Calculated properties

formula; symmetry; system; theory; result
Cu4La5P4O4Cl2; I4/mmm, tetragonal; r2SCAN structure; HSE06 hybrid DFT; "G/A (ballistic) across (001) 0.00121 ×10¹⁵ S/m²; G/A (ballistic) across (100) 0.179 ×10¹⁵ S/m²; G/A (ballistic) across (110) 0.152 ×10¹⁵ S/m²; G/A (ballistic) across (101) 0.178 ×10¹⁵ S/m²; G/A (ballistic) across (111) 0.151 ×10¹⁵ S/m²"
gaseous GaCl3(SMe2)⁻; -; doublet, in loosely held pieces, anion of: trichloro(dimethyl sulfide)gallium; ωB97X-D3(BJ); "Hirshfeld charge of the gallium atom 0.16 e; Hirshfeld net atomic charge on each chlorine -0.35 e; Hirshfeld N_α − N_β for the Ga atom 0.69; integrated spin density on each Cl atom (Hirshfeld partitioning) 0.10"